Calculated properties

| Compound | Space group | Case | Theory | Remark | Result |
|---|---|---|---|---|---|
| Si₆Ti₃V₄Zr₃ | Amm2 | - | OFR2 | - | mean density of states in a window of roughly ±0.4 eV centred on E_F 0.652 states/eV per atom |
| Ge₁₁Sn | Cm | Bi-on-Sn substitution (Bi_Sn), sublattice concentration 1/4 | PBEsol | - | mean density of states in a window of roughly ±0.4 eV centred on E_F 0.145 states/eV per atom |
| BCo₆Sc₂ | Fm3̄m | neutral antisite B on the Co sublattice (B_Co), supercell of 36 atoms | PBEsol | - | mean density of states in a window of roughly ±0.4 eV centred on E_F 1.166 states/eV per atom; electron spin polarization in an energy window around E_F -8.33 %; net spin magnetisation per cell 3.069 μB; largest on-site spin moment 0.636 μB |
| Mg2Pd9In | P4/mmm | Ag substituting for In, 1 in 4 | r2SCAN | - | mean density of states in a window of roughly ±0.4 eV centred on E_F 0.786 states/eV per atom |
| Ti3GaC | Cmmm | neutral Ti-on-Ga antisite, 30-atom cell | PBEsol | - | mean density of states in a window of roughly ±0.4 eV centred on E_F 0.714 states/eV per atom |
| Pd₂Zn₃ | R3̄m | In-on-Zn substitution (In_Zn) (next to 6 Pd and 8 Zn), sublattice concentration 1/21 | PBEsol | - | mean density of states in a window of roughly ±0.4 eV centred on E_F 0.228 states/eV per atom |
| AgAl₄Au₃La₂ | C222 | Pb-on-Al substitution (Pb_Al) (site 2 of 3), sublattice concentration 1/12 | HISS | - | mean density of states in a window of roughly ±0.4 eV centred on E_F 0.398 states/eV per atom |
| Al₄C₆Nb₃ | R3̄m | - | LDA | - | mean density of states in a window of roughly ±0.4 eV centred on E_F 0.251 states/eV per atom |
| delafossite CoO₂Pd | R3̄m | Ni-on-Co substitution (Ni_Co), sublattice concentration 1/7 | HSE06 | - | mean density of states in a window of roughly ±0.4 eV centred on E_F 0.077 states/eV per atom; electron spin polarization in an energy window around E_F 7.22 %; net spin magnetisation per cell 2.056 μB; largest on-site spin moment 1.690 μB |
| full-Heusler HfNi₂Sn | Fm3̄m | Nb-on-Hf substitution (Nb_Hf), sublattice concentration 1/8 | r2SCAN | - | mean density of states in a window of roughly ±0.4 eV centred on E_F 0.478 states/eV per atom |
| C49 titanium disilicide | Cmcm | - | r2SCAN | - | mean density of states in a window of roughly ±0.4 eV centred on E_F 0.263 states/eV per atom |
| Hf2Cu2Ga | P4/mbm | neutral Cu interstitial, 30-atom cell | r2SCAN+SOC | - | mean density of states in a window of roughly ±0.4 eV centred on E_F 0.533 states/eV per atom |
| Ru3PdAl4 | Pmmm | neutral Al vacancy (next to 6 Al, 2 Pd and 6 Ru), 32-atom cell | r2SCAN+D3(BJ) | - | mean density of states in a window of roughly ±0.4 eV centred on E_F 0.596 states/eV per atom |
| AgAlCuSc | F4̄3m | - | HSE06 | - | mean density of states in a window of roughly ±0.4 eV centred on E_F 0.301 states/eV per atom |
| WPt6Au | P4/mmm | neutral Pt vacancy (next to 4 Au and 8 Pt), 32-atom cell | r2SCAN | - | mean density of states in a window of roughly ±0.4 eV centred on E_F 0.681 states/eV per atom |
| Ba8Pd3P | R-3m | - | r2SCAN+SOC | - | mean density of states in a window of roughly ±0.4 eV centred on E_F 0.748 states/eV per atom |
| IrRu₂Si₃ | P4/mmm | neutral Ru monovacancy (V_Ru), supercell of 24 atoms | BEEF-vdW | - | mean density of states in a window of roughly ±0.4 eV centred on E_F 0.425 states/eV per atom |
| Ra2SrPtO6 | Fm-3m | Lu substituting for Ra, 1 in 8 | BEEF-vdW | - | mean density of states in a window of roughly ±0.4 eV centred on E_F 0.671 states/eV per atom |
| Ta4SnC2As | P-6m2 | Hf substituting for Ta (site 1 of 2), 1 in 16 | r2SCAN | - | mean density of states in a window of roughly ±0.4 eV centred on E_F 0.376 states/eV per atom |
| Si6C5Ge | P-4m2 | - | OFR2 | doubtful: the cell's symmetry or starting geometry may have kept it from a lower structure | mean density of states in a window of roughly ±0.4 eV centred on E_F 0.120 states/eV per atom |
| EuRhSi₃ | I4mm | - | r2SCAN | - | mean density of states in a window of roughly ±0.4 eV centred on E_F 1.032 states/eV per atom; electron spin polarization in an energy window around E_F 71.77 %; largest on-site spin moment 6.362 μB |
| Al₂NiTi | P3m1 | neutral antisite Ni on the Al sublattice (Ni_Al) (12-fold site), supercell of 36 atoms | r2SCAN | - | mean density of states in a window of roughly ±0.4 eV centred on E_F 0.627 states/eV per atom |
| Ta₄Te₁₀W | Cm | Bi-on-Te substitution (Bi_Te) (site 5 of 10), sublattice concentration 1/30 | SG4 | - | mean density of states in a window of roughly ±0.4 eV centred on E_F 0.618 states/eV per atom |
| Cu₂GaPdZr₈ | P422 | - | PBEsol | - | mean density of states in a window of roughly ±0.4 eV centred on E_F 1.203 states/eV per atom; ΔE_mix vs. I422 Zr₄CuGa and I422 Zr₄CuPd 16.14 meV per atom |